Q: What does HISS give for an interstitial N2 molecule in amorphous In-Zn oxide (In:Zn = 5:1) (remark: a learned potential made the glass; not checked against measurements; a lower hop is often missed; one hop doesn't show how mobile it is)?
A: The standard deviation over sites beside voids of the lowest single-hop barrier (charge 0, N2 moves to another place) is 0.88 eV.

Q: What does r2SCAN give for a N2 molecule at an interstitial site in amorphous InGaZnO with an In:Ga:Zn ratio of 2:1:1 (remark: a learned potential made the glass; not checked against measurements; a lower hop is often missed; one hop doesn't show how mobile it is)?
A: The standard deviation over sites beside voids of the lowest single-hop barrier (charge 0, N2 moves to another place) is 1.24 eV.